Formula & Case & Method & Remark & Result \\
\hline
near-interfacial oxygen vacancy in the HfSiO$_4$/Si(001) system & 2.7 Å into the amorphous HfSiO4 from interface 1, the upper (001) face of Si against HfSiO4, total charge 0, reaction: the O vacancy + H2 → 2 H on its cations & r2SCAN + transition-state theory with a kT/h prefactor & one path at one site in one model; not checked against measurements & log10 of the zero-point-corrected forward rate per second (at 125 °C) 5.5; log10 of the zero-point-corrected forward rate per second (at 400 °C) 8.8 \\
a regular Hf-O bond near the interface of HfO2 on Si(001) & 1.7 Å into the amorphous HfO2 from interface 1, the upper (001) face of Si against HfO2, total charge 0, reaction: Hf-O + NH3 → Hf-NH2 + H-O & RPBE + transition-state theory with a kT/h prefactor & one path at one site in one model; the bonds that change differ from those named; not checked against measurements & log10 of the zero-point-corrected forward rate per second (at 125 °C) -6.8; log10 of the zero-point-corrected forward rate per second (at 400 °C) 1.5; log10 of the zero-point-corrected reverse rate per second (at 125 °C) 7.2; log10 of the zero-point-corrected reverse rate per second (at 400 °C) 9.8 \\
Ge dangling bond back-bonded to three Ge atoms near the Al$_2$O$_3$/Ge(001) interface & 0.6 Å into the Ge from interface 2, the lower (001) face of Ge against Al2O3, total charge +1, reaction: Ge-H → bare Ge + H in a nearby bond & r2SCAN + transition-state theory with a kT/h prefactor & one path at one site in one model; a carrier stays in the bands, so the reacting atoms have another charge; not checked against measurements & log10 of the zero-point-corrected forward rate per second (at 125 °C) -10.5; log10 of the zero-point-corrected forward rate per second (at 400 °C) -0.7; log10 of the zero-point-corrected reverse rate per second (at 125 °C) 4.6; log10 of the zero-point-corrected reverse rate per second (at 400 °C) 8.3 \\
an O dangling bond (backed by one Al and one H) near the interface of amorphous Al2O3 on monolayer WSe2 & 0.9 Å into the amorphous Al2O3 from interface 2, total charge 0, reaction: O-H + H′2 → O-H′ + HH′ & HSE06+D3(BJ) + transition-state theory with a kT/h prefactor & one path at one site in one model; an end point may not be fully relaxed; more than one step, with one saddle converged; not checked against measurements & log10 of the zero-point-corrected forward rate per second (at 125 °C) -7.0; log10 of the zero-point-corrected forward rate per second (at 400 °C) 1.4; log10 of the zero-point-corrected reverse rate per second (at 125 °C) -7.0; log10 of the zero-point-corrected reverse rate per second (at 400 °C) 1.4 \\
regular O atom near the interface of nitrided SiO2 on the polar faces of 4H-SiC & 0.6 Å into the amorphous SiO2 from interface 2, the C face, (000-1), of 4H-SiC against nitrided SiO2, total charge +1, reaction: H in a bond of the channel → H on the interface's O & HSE06 + transition-state theory with a kT/h prefactor & one path at one site in one model; not checked against measurements & log10 of the zero-point-corrected forward rate per second (at 125 °C) -2.8; log10 of the zero-point-corrected forward rate per second (at 400 °C) 3.8; log10 of the zero-point-corrected reverse rate per second (at 125 °C) -14.8; log10 of the zero-point-corrected reverse rate per second (at 400 °C) -3.2 \\
three-coordinated Si defect (2 × Si, 1 × O neighbors) near the interface of Si(001) with Al$_2$O$_3$ & 0.6 Å into the Si from interface 2, the lower (001) face of Si against Al2O3, total charge 0, reaction: Si-H → bare Si + H on a nearby anion & HISS + transition-state theory with a kT/h prefactor & one path at one site in one model; the same calculation in HSE06 missed its lab check & log10 of the zero-point-corrected forward rate per second (at 125 °C) -16.6; log10 of the zero-point-corrected forward rate per second (at 400 °C) -4.3; log10 of the zero-point-corrected reverse rate per second (at 125 °C) 9.5; log10 of the zero-point-corrected reverse rate per second (at 400 °C) 11.1 \\
near-interfacial oxygen vacancy in the GeO$_2$/Ge(001) system & 1.9 Å into the amorphous GeO2 from interface 1, total charge 0, reaction: Ge-Ge + HF → Ge-F + H-Ge & r2SCAN+rVV10 + transition-state theory with a kT/h prefactor & one path at one site in one model; an end point may not be fully relaxed; not checked against measurements & log10 of the zero-point-corrected forward rate per second (at 125 °C) -7.5; log10 of the zero-point-corrected forward rate per second (at 400 °C) 1.0 \\
a Ge dangling bond (backed by two Ge and one Si) near the interface of SiO2 on relaxed Si0.25Ge0.75(001) & 0.5 Å into the Si0.25Ge0.75 from interface 2, total charge +1, reaction: Ge-H → bare Ge + H in a nearby bond & HSE06 + transition-state theory with a kT/h prefactor & one path at one site in one model; more than one step, with one saddle converged; a carrier stays in the bands, so the reacting atoms have another charge; this method missed its lab check & log10 of the zero-point-corrected forward rate per second (at 125 °C) -13.3; log10 of the zero-point-corrected forward rate per second (at 400 °C) -2.3; log10 of the zero-point-corrected reverse rate per second (at 125 °C) 4.8; log10 of the zero-point-corrected reverse rate per second (at 400 °C) 8.3 \\
model 3 of the (Si2O)≡Si• dangling bond near the Si(001)/SiO$_2$ interface & 0.7 Å into the Si from interface 2, total charge +1, reaction: Si-H + H in a bond of the channel → bare Si + H2 & HSE06 + transition-state theory with a kT/h prefactor & one path at one site in one model; the H2 is bound to the site; this method missed its lab check & log10 of the zero-point-corrected forward rate per second (at 125 °C) 0.7; log10 of the zero-point-corrected forward rate per second (at 400 °C) 5.9; log10 of the zero-point-corrected reverse rate per second (at 125 °C) 5.3; log10 of the zero-point-corrected reverse rate per second (at 400 °C) 8.6 \\
a Si dangling bond (backed by one Ge, one O and one Si) near the interface of SiO2 on Si0.5Ge0.5(001) strained to Si & 0.7 Å into the Si0.5Ge0.5 from interface 2, total charge -1, reaction: Si-H → H in one of that atom's back bonds & HSE06 + transition-state theory with a kT/h prefactor & one path at one site in one model; a carrier stays in the bands, so the reacting atoms have another charge; this method missed its lab check & log10 of the zero-point-corrected forward rate per second (at 125 °C) -10.7; log10 of the zero-point-corrected forward rate per second (at 400 °C) -0.8 \\